{"compound": "HfN", "space_group": "No. 225", "system": "bismuth impurity atoms dissolved, rich limits from the elemental reference phases or the onset of spontaneous vacancy formation, neglecting secondary compound phases", "method": "RPBE on r2SCAN geometries", "remark": "the same calculation in r2SCAN missed its lab check", "equilibrium activation energy for diffusion by the Hf vacancy mechanism, relative to its most stable site (Hf-rich limit) [eV]": 4.62, "equilibrium activation energy for diffusion by the N vacancy mechanism, relative to its most stable site (Hf-rich limit) [eV]": 4.27, "equilibrium activation energy for diffusion by the Hf vacancy mechanism, relative to its most stable site (N-rich limit) [eV]": 3.86, "equilibrium activation energy for diffusion by the N vacancy mechanism, relative to its most stable site (N-rich limit) [eV]": 6.57}
{"compound": "HfB2", "space_group": "P6/mmm", "system": "dissolved Os, rich limits set by the pure elements or spontaneous vacancies, ignoring other compounds", "method": "optB86b-vdW on r2SCAN geometries", "remark": "the same calculation in r2SCAN missed its lab check; may not be converged with the cell's size; this route is in doubt", "equilibrium activation energy for diffusion by the Hf vacancy mechanism, relative to its most stable site (Hf-rich limit) [eV]": 9.50, "equilibrium activation energy for diffusion by the Hf vacancy mechanism, relative to its most stable site (B-rich limit) [eV]": 6.38}